Simulation summary

According to optB88-vdW//rev-vdW-DF2, CH₂CHCHCH₂(ads) → CH₂CHCCH₂(ads) + H(ads) on the Rh(211) surface (remark: the same calculation in rev-vdW-DF2 missed its lab check) has an E_a from the adsorbed reactant of 1.02 eV and an E_TS relative to the gas-phase reactant of -1.77 eV.
At the optB88-vdW//rev-vdW-DF2 level, the C49-TiSi₂(021) slab (bulk axes a < c < b) with a layer of Cl adatoms on its Si-terminated surface (1.36 nm² cell) (remark: not checked against measurements; the surface itself rearranges; may be far too high, as forms that rebuild the surface were set aside) shows an adsorbate formation energy averaged over the layer, 12.5 nm⁻², with the chemical potential set by Cl₂(g) of -1.72 eV.
At the DFT (PBEsol) level, orthorhombic Pca2₁ HfO₂ ((111) film at -2% biaxial strain, single domain, axis 1 the long one and 3 along the polarization as counted from fluorite) (remark: not checked against measurements) shows a stress-form piezoelectric constant (e33) of -1.67 C/m², a stress-form piezoelectric constant (e31) of -1.18 C/m², a stress-form piezoelectric constant (e32) of -1.47 C/m², a stress-form piezoelectric constant (e15) of -0.14 C/m² and a stress-form piezoelectric constant (e24) of 0.73 C/m².
At the r2SCAN-D4/SMD//B3LYP-D4 with 12 explicit outer waters level, the reaction [Co(NH₃)₅(H₂O)]³⁺ ⇌ [Co(NH₃)₅(OH)]²⁺ + H⁺ in aqueous solution (remark: the same calculation in ωB97M-V/SMD missed its lab check; the method's mean absolute error on like measurements is 2.6 log units) shows a −log₁₀ K_a (T = 25 °C) of 0.8.
At the rev-vdW-DF2 with HSE06 band edges level, Cu in an interstitial position in ZnSe (zinc monoselenide) (with the pure elements as reservoirs) (remark: a lower state may be missing; not checked against measurements) shows a defect formation energy at mid-gap of 1.33 eV and a stable charge state q at midgap E_F of 1 e.
At the rev-vdW-DF2 level, CH₃C(CH)(CH₃)NH₂(ads) → CH₃C(C)(CH₃)NH₂(ads) + H(ads) on the Mo(110) surface (remark: this method missed its lab check) shows an E_a from the adsorbed reactant of 0.41 eV.
According to binary-encounter-Bethe (BEB) theory on Hartree-Fock orbitals with an ωB97M-V threshold, gaseous VBr4 (name: vanadium tetrabromide) (remark: not checked against measurements; its ionization threshold is unsure; Hartree-Fock's electronic state may differ from DFT's) has a total EI cross section (10 eV) of 0.162 Å², a total EI cross section (12 eV) of 0.717 Å², a total EI cross section (15 eV) of 3.19 Å², a total EI cross section (20 eV) of 7.97 Å², a total EI cross section (30 eV) of 13.5 Å² and a total EI cross section (50 eV) of 17.5 Å².
According to DFT (r2SCAN), β-Ga2O3 (C2/m) with Mo on 4.17% of the Ga sites (1.6×10²¹ cm⁻³) (periodic array of neutral dopants, site beside 6 O, at the undoped r2SCAN lattice, no spin-orbit coupling) (remark: not checked against measurements) has a total spin moment per impurity of 3 Bohr magnetons, a local spin moment m_Mo of 2.51 Bohr magnetons and a magnetic moment on the nearest neighbors of Mo of 0.12 Bohr magnetons.
At the RPBE + transition-state theory with r2SCAN vibrations level, a vacant Si site in CaSi₂ (calcium disilicide) (R3̄m) (remark: the same calculation in r2SCAN missed its lab check on diffusion in compounds) shows a log10 of the basal-plane defect diffusion coefficient in cm²/s at 300 °C of -4.7.
According to hybrid DFT (HSE06), a F-for-O substitution in corundum-type gallium sesquioxide (charge +1) has an on-site IFC of F (softest axis) of 4.7 eV/Å², an intermediate principal on-site spring constant k_mid of fluorine of 7.2 eV/Å² and an on-site IFC of F (stiffest axis) of 10.3 eV/Å².
According to HSE06 on r2SCAN+rVV10 geometries, the layered hexagonal polymorph of AlN (kept unbuckled) with calcium on 18.8% of the metal sites and 6.25% of the nitrogen sites vacant for charge balance (stress-free, one quasi-random Al39Ca9N45 cell) (remark: not checked against measurements) has a valence-band-edge shift from the wurtzite phase, referenced to the anions of 0.75 eV and a conduction band edge position relative to the wurtzite conduction band edge, aligned at the anions of 0.66 eV.
At the r2SCAN+rVV10 level, Sn_4 supported on the 0.25 ML (2×2) phase of hcp-bound O on Ru(0001) (lowest form found, unreacted with the surface) (remark: this method missed its lab check; the slab's magnetism may be an artefact) shows an E_b/n relative to isolated adatoms (positive = attractive) of -0.01 eV, an adatom detachment energy (one atom, final state an isolated adatom) of -0.36 eV, an E_b/n relative to isolated gas-phase atoms (positive = bound) of 4.25 eV and an energy to split into supported clusters of 2 and 2 atoms of 0.11 eV.
According to scalar-relativistic Hartree-Fock, an isolated pair of neutral N and Ga atoms (lowest electronic state found, relative to the separate atoms) (remark: not checked against measurements) has a pair potential V(r) at r = 0.9 Å of 53.28 eV, a pair potential V(r) at r = 1 Å of 33.71 eV, a pair potential V(r) at r = 1.1 Å of 21.05 eV, a pair potential V(r) at r = 1.2 Å of 12.75 eV, a pair potential V(r) at r = 1.3 Å of 7.610 eV and a pair potential V(r) at r = 1.4 Å of 4.559 eV.
According to rev-vdW-DF2//r2SCAN+rVV10, the reaction N-H* + HfCl4 → N-HfCl3* + HCl at a full inhibitor layer of butylamine (bound by BuNH2 → C4H11N*; 1.7 per nm²), less one molecule per cell, on amorphous Si₃N₄ with surface densities of 4.3 NH₂ and 4.3 NH per nm² (1.16 nm² cell) (remark: not checked against measurements; its edge-sharing tetrahedra may be unusually reactive; one patch of a glass that a learned potential made; the slab has a lower form) has a ΔE, separated reactants → separated products of -0.75 eV.
At the DFT (r2SCAN) level, a substitutional H on an O site in amorphous indium silicon oxide (In/Si = 5/1) (charge +1, with H bonded to In at 1.69 Å, and 2.48 Å from the nearest O) (remark: a learned potential made the glass; this method's wavenumbers just missed their lab check) shows a highest hydrogen mode frequency, harmonic of 1932 1/cm and a net Bader charge of H of -0.31 e.
At the rev-vdW-DF2 with HSE06 band edges level, interstitial Mg in WO3 (P21/c) (with the pure elements as reservoirs) (remark: a lower state may be missing; not checked against measurements) shows a defect formation energy at mid-gap of -5.82 eV and a stable charge state q at midgap E_F of 2 e.
At the HSE06 (partly with r2SCAN force constants) + T-matrix and Boltzmann transport level, an Al-for-Si substitution in zincblende GeSi (ordered model, charge -1, no free-carrier scattering, 1e20 defects/cm³) (remark: the same calculation in r2SCAN missed its lab check on dopants that give free carriers; the change in the bonds probably reaches beyond the atoms calculated; the real, disordered material conducts heat much less well) shows a reduction in lattice thermal conductivity at 300 K of 25 % and an increase in thermal resistivity at 300 K of 2.5 m K/kW.
According to RPBE//rev-vdW-DF2, the reaction TaF₂* + H* → TaF* + HF* on Al-terminated Al₃Ta(110) (remark: the saddle is only one stage's, and another may be higher; DFT didn't follow the whole path) has an activation energy relative to the separately adsorbed reactants of 1.93 eV.
At the PBEsol + Landauer transport level, the Σ3 (77-2)/(1 1 10)[1-10] asymmetric tilt grain boundary in bcc W (remark: the same calculation in r2SCAN missed its lab check) shows a specific resistance of 1.48 fΩ m², a mean electron reflectivity seen from the (772̄) grain of 56.4 %, a mean electron reflectivity seen from the (1 1 10) grain of 59.5 % and a G/A (Landauer) of 0.3914 ×10¹⁵ S/m².
According to transition-state theory on r2SCAN+rVV10, the reaction [C6H6N]* + MoOCl4 → Cl* + [C6H6N]MoOCl3 at a full inhibitor layer of aniline (bound by aniline → C6H6N* + ½ H2; 4.5 per nm²) on bare TiN(100) slab (1.78 nm² cell, gas at 10 Pa) (remark: not checked against measurements; other bonds change too; with estimated vibrations) has an Arrhenius activation energy for desorption of the gaseous product at 400 °C of 1.33 eV, a log10(ν_des / s⁻¹) of the gaseous product at 400 °C of 20.0 and a log10 of the first-order rate constant for desorption of the gaseous product in s⁻¹ at 400 °C of 10.0.
According to r2SCAN-D4/SMD//B3LYP-D4, the aqueous cleavage of the Si-N bond of Si(NHSiH3)2F-NHSiH3 (a cluster model of silicon nitride) by water (helped by H3PO4) (3 further explicit waters, etchant at 1 mol/L, associative path) (remark: this method missed its lab check) has a relative Gibbs energy of the pre-reactive complex (25 °C, separated reactants as zero) of 20.7 kJ mol⁻¹, a relative free energy ΔG of the adduct IM1 at 25 °C (separated reactants taken as zero) of 26.7 kJ mol⁻¹, a G(TS2, 2 H transfers) − G(separated reactants) at 25 °C of 27.3 kJ mol⁻¹, a free energy of intermediate 2 (an adduct) with respect to the isolated reactants at 25 °C of 6.1 kJ mol⁻¹, a ΔG(separated reactants → H-transfer TS3) at 25 °C of 25.0 kJ mol⁻¹ and a relative Gibbs energy of intermediate 3 (adduct, 25 °C, separated reactants = 0) of 7.5 kJ mol⁻¹.
At the dielectric-dependent range-separated hybrid r2SCAN level, substitutional Pb on the S site in freestanding 2H-MoS₂ monolayer (remark: such values missed their lab check) shows a (2+/+) thermodynamic transition level above the valence band edge of -0.14 eV, a (2+/+) thermodynamic transition level below the conduction band edge of 2.89 eV, an ε(+2/+1) vs. vacuum of -6.80 eV, a (+/0) thermodynamic transition level above the valence band edge of 0.78 eV, a (+/0) thermodynamic transition level below the conduction band edge of 1.97 eV and an ε(+1/0) vs. vacuum of -5.87 eV.
According to r2SCAN-D4/SMD//B3LYP-D4, the H₃PO₄-aided reaction of Si(NH₂)F₂-NHSiH₃ (SiN cluster model) with liquid water to break the Si-N bond (3 further explicit waters, etchant at 1 mol/L, associative path) (remark: this method missed its lab check) has a relative Gibbs energy of intermediate 3 (adduct, 25 °C, separated reactants = 0) of -56.4 kJ mol⁻¹, a ΔG(separated reactants → adduct Int4) at 25 °C of -62.9 kJ mol⁻¹, a relative Gibbs energy of transition state 5 (Si–O scission, 25 °C, separated reactants = 0) of -4.6 kJ mol⁻¹, a G(fifth intermediate, adduct) − G(separated reactants) at 25 °C of -38.6 kJ mol⁻¹, a Gibbs energy of the sixth transition state relative to the separated reactants (Si-O forms, 25 °C) of -4.1 kJ/mol and a free energy of the sixth intermediate, an adduct, with respect to the isolated reactants at 25 °C of -55.0 kJ mol⁻¹.
According to B2GP-PLYP-D3(BJ)//ωB97X-D3(BJ), dissociative ionization of gaseous C₅F₁₂ by electron impact to give rearranged CF₃CFCF₂CF₂CF₃⁺, neutral F and 2 outgoing electrons (parent molecule: perfluoropentane) (remark: this method's mean absolute error is over its lab check's limit) has a thermodynamic threshold energy at 0 K of 14.09 eV.
According to ωB97M-V/SMD//B3LYP-D4, the second transition state in the aqueous cleavage of the Si-O bond of Si(OH)3-OAs(OH)2 (a cluster model of arsenic-doped oxide) by HF2⁻ (3 further explicit waters, etchant at 1 mol/L, associative path; at this point: H transfer) has a Si-O WBO (bond to leaving group) of 0.45, an IAO partial charge of the central Si of 1.90 e and a q_IAO(leaving O) of -0.85 e.
At the r2SCAN+rVV10 level, pseudomorphic Ru on monolayer WS2 (1 monolayer) shows a vacuum level relative to the Fermi level of 4.91 eV, a d_min between first-ML atoms and substrate S of 2.28 angstrom, a Bader partial charge per atom in the first layer of 0.21 e, an abs(m_s) per atom in the topmost layer, Hirshfeld partitioning of 1.26 Bohr magnetons and a surface-layer d-band centre with respect to the Fermi level of -1.38 eV.
At the ωB97M-V/SMD//B3LYP-D4 level, Ti-N cleavage by F⁻(aq) in Ti(OH)₃-NHTi(OH)₃ (oxidized Ti nitride surface, cluster model) (3 further explicit waters, etchant at 1 mol/L, a path on which the metal first binds the new group) (remark: this method missed its lab check; includes the metal's uptake of water; the metal may hold too few waters; forms with a further bridge, which can be much lower, were left out) shows a relative Gibbs energy of the pre-reactive complex (25 °C, separated reactants as zero) of -11.3 kJ mol⁻¹, a ΔG‡(TS1) vs. separated reactants (Ti–F formation, 25 °C) of -9.1 kJ mol⁻¹, a ΔG(separated reactants → intermediate) at 25 °C, with the bond still intact and a new ligand other than water on the metal of -41.8 kJ mol⁻¹, a Gibbs free energy of TS2 (Ti–N bond cleavage) relative to the separated reactants at 25 °C of -22.1 kJ mol⁻¹ and a G(product complex) − G(separated reactants) at 25 °C of -74.6 kJ mol⁻¹.
At the HSE06 on r2SCAN+rVV10 geometries level, wurtzite AlN with La on 8.33% of the cation sites ((0001) film at +2% biaxial strain, one quasi-random Al44La4N48 cell, lowest unconstrained path found for polarization reversal in 48 formula units) shows a calculated electronic band gap (at the transition state) of 3.98 eV.
According to r2SCAN with half a core hole, an O atom (neighbours Ga at 1.83 Å (which has 4 O), Zn at 1.94 Å (4 O), In at 2.08 Å (4 O)) in low-density amorphous InGaZnO₄ (4.75 g/cm³) (defect-free, quenched sample 4, 1 eV broadening, energy scale calibrated to ZnO's measured peak) (remark: such values missed their lab check; a learned potential made the glass) has an onset energy of the oxygen K-edge NEXAFS spectrum at the 0.25 Mb level of 532.04 eV, an O K-edge XAS centroid (528–548 eV) of 539.09 eV, an O K-edge XAS peak position (1st of 3 peaks) of 536.0 eV, an O K-edge NEXAFS peak energy (2nd peak out of 3) of 538.7 eV and an E_peak (O K-edge absorption, peak 3 of 3) of 544.8 eV.
At the ωB97M-V without VV10//ωB97X-D3(BJ) level, gaseous GaBr3(thf) (name: tribromo(tetrahydrofuran)gallium) (remark: not checked against measurements) shows a mean static electronic polarisability of 21.1 Å³.
According to DFT (r2SCAN), TaN (P-6m2) (WC-type structure, under a constant hydrostatic pressure of 4 GPa, in tension along [0001], other stresses relaxed, stress and strain counted from the hydrostatic state) has a lateral strain in the [21̄1̄0] direction at 15% elongation of -1.7 %.
At the ωB97M-V//ωB97X-D3(BJ) level, H⁻ formation from gas-phase InH₃(AsH₃)⁻ by neutral loss of InH₂(AsH₃) (remark: not checked against measurements) shows an energy of dissociation at 0 K of 2.63 eV.